First-principles data

Sb2TeO6 (space group Aea2)
functional: DFT-r2SCAN
optical transition energy (median): 6.719 eV

CS2 (space group Cmce, orthorhombic), biaxial ε_∥ = -0.8%, (001) plane
functional: r²SCAN+D3(BJ)
optical transition energy (median): 4.367 eV
strain energy: 0.013 meV/atom
half-trace of the in-plane stress tensor (compression negative): -0.016 GPa